Computed values

Within r2SCAN meta-GGA, orthorhombic strontium orthogermanate (Pna2_1) is found to have a B0 of 84 GPa.
tetragonal Al3CoMn2 (P4/mmm) was studied in r2SCAN meta-GGA, where its B0 equals 101 GPa.
tetragonal Ti2Zr2GeSi (P4mm) was studied in r2SCAN meta-GGA, where its B0 equals 132 GPa.
orthorhombic Ga6InMg2 (Immm) was studied in r2SCAN meta-GGA, where its B0 equals 55 GPa.
monoclinic TaZrMg2N4 (P2/m) was studied in r2SCAN meta-GGA, where its B0 equals 211 GPa.
rhombohedral AuAg2Mg4 (R-3m) was studied in r2SCAN meta-GGA, where its B0 equals 61 GPa.
tetragonal InIr4La2Ge3 (P-4m2) was studied in r2SCAN meta-GGA, where its B0 equals 153 GPa.
Within r2SCAN meta-GGA, Ag2NiGeS4 (P1) is found to have a B0 of 65 GPa.
rhombohedral AuPtPd2Mg4 (R-3m) was studied in r2SCAN meta-GGA, where its B0 equals 108 GPa.
Within r2SCAN meta-GGA, monoclinic Ag2RhLa8 (C2/m) is found to have a B0 of 35 GPa.
Within r2SCAN+U, trigonal RbCrS2O8 (P-3) is found to have a B0 of 31 GPa.
Within r2SCAN+rVV10, trigonal Ac2SiBr2 (P-3m1) is found to have a B0 of 26 GPa.
tetragonal Au2PdMg3 (P4/mmm) was studied in r2SCAN meta-GGA, where its B0 equals 96 GPa.
Within r2SCAN meta-GGA, Nb6NiRh (Pm-3) is found to have a B0 of 203 GPa.
trigonal Zn2NaCsP2 (P-3m1) was studied in r2SCAN meta-GGA, where its B0 equals 42 GPa.
Within r2SCAN meta-GGA, orthorhombic NiYGe (Pnma) is found to have a B0 of 112 GPa.